When NaNi2In2 (P-1) is calculated with PET-OMat-S (machine-learned potential), the VRH shear modulus G is 18.07 GPa, the E_Hill is 48.47 GPa, the isotropic Poisson ratio (VRH) is 0.341, the longitudinal sound speed in the polycrystalline material is 3.524 km/s, the vt (polycrystal) is 1.729 km/s and the Debye temperature ΘD from the average sound velocity is 211.8 K.

We ran DFT-PBEsol on a neutral vacancy on the Fe sublattice (V_{Fe}) in Mn2FeSi (I4/mmm) (periodic cell with 32 atoms) (remark: doubtful) and found that its density of states N(E) averaged over approximately EF ± 0.4 eV is 0.902 states/eV per atom, its electron spin polarization in an energy window around EF is 72.45 %, its net spin magnetic moment per cell is 14.04 μB and its largest on-site spin moment is 2.374 μB.

When P substituting for O (site 2 of 3) in Ba2Sc2O5 (Pbam) (1 in 20) is calculated with mTASK, the net spin magnetic moment per cell is 1 μB and the largest on-site spin moment is 0.392 μB.

We ran DFT-HSE06 on a neutral vacancy on the Ca sublattice (V_{Ca}) in Ca2LaAlN (P4/mmm) (30-atom cell, μi = μi(pure element)) (remark: doubtful: it includes the strain energy of another functional's geometry) and found that its E_f is 2.51 eV.

When Co2NiCu2 (I4mm) is calculated with DFT-PBEsol, the elastic stiffness constant C13 is 164.9 GPa, the elastic stiffness constant C33 is 266.5 GPa, the elastic stiffness constant C44 is 127.0 GPa, the largest on-site spin moment is 1.665 μB, the isotropic Poisson ratio (VRH) is 0.314 and the longitudinal sound speed in the polycrystalline material is 5.842 km/s.

When the ordered Pb2CdS1.5Se1.5(010) surface (C2/m) (thickness t = 18.5 Å) is calculated with MS1, the EA is 3.71 eV.

We ran MS-B86bl on Sn incorporated on the In sublattice (Sn_{In}) in D019 Ti3In (on 1 of 6 sublattice sites) and found that its density of states N(E) averaged over approximately EF ± 0.4 eV is 1.121 states/eV per atom.

We ran WC on Au substituting for Co in B2 CoGa (Pm-3m) (1 in 16) and found that its density of states N(E) averaged over approximately EF ± 0.4 eV is 0.597 states/eV per atom, its electron spin polarization in an energy window around EF is 14.25 %, its net spin magnetic moment per cell is 4.301 μB and its largest on-site spin moment is 0.321 μB.

When the NaCd4P3(11-20) surface (R-3m) (thickness t = 8.6 Å) is calculated with DFT-r2SCAN, the EA is 4.03 eV.

We ran DFT-r2SCAN on Hf2ZrCo3 (P4/mmm) (remark: doubtful) and found that its B0 is 145 GPa.

When a free-standing 2D crystal of ZnPS3 is calculated with DFT-PBEsol, the EA is 3.44 eV.

We ran DFT-PBEsol on Cr2CoIrC (C2/m) and found that its density of states N(E) averaged over approximately EF ± 0.4 eV is 1.004 states/eV per atom.

We ran DFT-PBEsol on K2PtIBr3 (Amm2) (remark: doubtful) and found that its static relative permittivity is 6.2.

We ran DFT-r2SCAN on Au2Sn2Sb (Cmc21) and found that its volume is 26.9 Å³/atom.

When SrMgPdSi2 (I-4m2) is calculated with DFT-PBEsol, the elastic stiffness constant C33 is 159.3 GPa, the elastic stiffness constant C44 is 58.98 GPa, the isotropic Poisson ratio (VRH) is 0.245, the longitudinal sound speed in the polycrystalline material is 5.607 km/s, the vt (polycrystal) is 3.257 km/s and the Debye temperature ΘD from the average sound velocity is 401.3 K.

When SrLa3Au4 (P4/mmm) is calculated with MS0, the density of states N(E) averaged over approximately EF ± 0.4 eV is 0.707 states/eV per atom.

When Ti3MoCo2 (Cmmm) is calculated with DFT-r2SCAN, the ρ_calc is 7.025 g cm⁻³, the nearest-neighbor distance averaged over all atoms is 2.613 Å, the unit-cell parameter a is 4.310 Å, the unit cell dimension b is 12.93 Å, the unit-cell edge length c is 6.063 Å and the avg. distance from Co to its 8 NNs is 2.628 Å.

When the Ca8PN4(001) surface (F-43m) (thickness t = 15.7 Å) is calculated with DFT-PBEsol, the work function is 2.12 eV.

We ran r2SCAN0 on a neutral vacancy on the O sublattice (V_{O}) (next to 6 Mg) in Mg2ZnO3 (P-3m1) (periodic cell with 24 atoms) and found that its theoretical largest eigenvalue gap in the neighborhood of the Fermi level is 3.098 eV and its theoretical energy separation between the highest filled and lowest empty states is 3.098 eV.

When Sc6AlN7 (C2/m) is calculated with DFT-PBEsol, the VRH shear modulus G is 162.4 GPa, the E_Hill is 389.4 GPa, the isotropic Poisson ratio (VRH) is 0.199, the longitudinal sound speed in the polycrystalline material is 9.978 km/s, the vt (polycrystal) is 6.118 km/s and the Debye temperature ΘD from the average sound velocity is 909.9 K.

When the Ru5Rh(11-20) surface (P-6m2) (thickness t = 6.7 Å) is calculated with DFT-PBEsol, the work function is 4.57 eV.

We ran HSE12s on the SrMgSi(100) surface (Pnma) (thickness t = 15.5 Å) and found that its theoretical band gap is 0.21 eV.

We ran vdW-DF3-opt2 on a (001) film of Mo (about 8 Å thick) and found that its density of states N(E) averaged over approximately EF ± 0.2 eV is 0.899 states/eV per atom.

We ran DFT-HSE06 on N substituting for O (next to 5 Hf and 1 Zr) in Hf3ZrO (P1) (1 in 6) and found that its density of states N(E) averaged over approximately EF ± 0.4 eV is 0.410 states/eV per atom.